Computed values

Formula	Method	Calculated least direct gap by G0W0 with spin-orbit coupling [eV]	Calculated excess of the least direct gap over the band gap by G0W0 with spin-orbit coupling [eV]
mullite-type Bi2Al4O9	G0W0 from r2SCAN (with r2SCAN's spin-orbit coupling added)	4.82	0.00